With PBEsol, we obtain for a neutral Ni-on-Ti antisite (NiTi) in hexagonal TiNi$_{2}$Al in P6$_{3}$/mmc, No. 194 (supercell size: 32 atoms, reference: pure elements) an E$_{form}$ of 1.8 eV.

Calculations on a slab model of the (100) surface of Sr$_{2}$NiO$_{3}$Cl (~8 Å thick) with PBEsol yield a work function Φ of 4.6 eV.

With MS-B86bl, we obtain for Cd incorporated on the Pd sublattice (CdPd) in 1T-PdTe$_{2}$ (x_Cd = 11.1%) a density of states N(E) averaged over approximately E$_{F}$ ± 0.4 eV of 0.505 states/eV per atom.

With MACE-MPA-0 (machine-learned potential), we obtain for trigonal MoSiGe in P3$_{2}$12, No. 153 a B$_{0}$ of 208 GPa.

With HSE06, we obtain for the (100) surface of Ni5Ga2Si in I4/mmm (9.1 Å film) a density of states N(E) averaged over approximately E$_{F}$ ± 0.2 eV of 0.419 states/eV per atom.

With HISS, we obtain for neutral C at an interstitial site (C$_\text{i}$) in tetragonal WCrCo$_{2}$ in P4/mmm, No. 123 (supercell of 32 atoms) a density of states N(E) averaged over approximately E$_{F}$ ± 0.4 eV of 0.287 states/eV per atom.

With r2SCAN, we obtain for orthorhombic Y$_{2}$PdAu$_{3}$Ga$_{4}$ in C222, No. 21 a density of states N(E) averaged over approximately E$_{F}$ ± 0.4 eV of 0.443 states/eV per atom.

With LAK, we obtain for orthorhombic Pb$_{4}$Sn$_{2}$S$_{2}$Te$_{3}$Se in Amm2, No. 38 (remark: doubtful: it includes the strain energy of another functional's geometry) an alloy formation enthalpy from the I4/mmm parent compounds Pb$_{2}$SnSSe$_{2}$ and Pb$_{2}$SnSTe$_{2}$ of -7.063 meV/atom.

Calculations on In5Ga2PSb6 in R3m with r2SCAN-L yield a calculated gap between the highest occupied and lowest unoccupied levels of 0.000 eV.

Calculations on orthorhombic Y$_{3}$PSb$_{2}$ in Fmmm, No. 69 with PBEsol yield a density of states N(E) averaged over approximately E$_{F}$ ± 0.4 eV of 0.144 states/eV per atom, a Hill-averaged shear modulus G$_{H}$ of 42.62 GPa, an isotropic Young's modulus in the Voigt–Reuss–Hill (VRH) scheme of 106.7 GPa, a Poisson's ratio (Hill) of 0.252, a longitudinal wave velocity of the polycrystalline aggregate of 4.759 km/s and a polycrystalline shear wave velocity of 2.740 km/s.

With PBEsol, we obtain for the (001) surface plane of orthorhombic TiV$_{3}$ in Cmcm, No. 63 (slab thickness = 4.2 Å) a work function Φ of 3.8 eV.

Calculations on SrGa2Al in Pnma with PBEsol yield an atomic volume of 22 Å3/atom.